{"compound": "Nd2Ni2Rh", "space_group": "Cmce", "method": "r2SCAN", "rigidity modulus [GPa]": 24, "modulus of elasticity [GPa]": 67}
{"compound": "ScReAl", "space_group": "Cmcm", "method": "r2SCAN", "rigidity modulus [GPa]": 71, "modulus of elasticity [GPa]": 185}
{"compound": "Bi2AsSe2", "space_group": "C2/m", "method": "r²SCAN+rVV10", "rigidity modulus [GPa]": 21, "modulus of elasticity [GPa]": 53}
{"compound": "Li3LuBr6", "space_group": "C2", "method": "r2SCAN", "rigidity modulus [GPa]": 11, "modulus of elasticity [GPa]": 26}
{"compound": "SrPd3Cu2", "space_group": "P6/mmm", "method": "r²SCAN+rVV10", "rigidity modulus [GPa]": 53, "modulus of elasticity [GPa]": 139}
{"compound": "NaHf5N6", "space_group": "C2/m", "method": "r2SCAN", "rigidity modulus [GPa]": 179, "modulus of elasticity [GPa]": 432}
{"compound": "BaPdBi", "space_group": "Pnma", "method": "r2SCAN", "rigidity modulus [GPa]": 21, "modulus of elasticity [GPa]": 54}
{"compound": "Zn8Ga15WO32", "space_group": "R-3m", "method": "PBEsol", "rigidity modulus [GPa]": 76, "modulus of elasticity [GPa]": 199}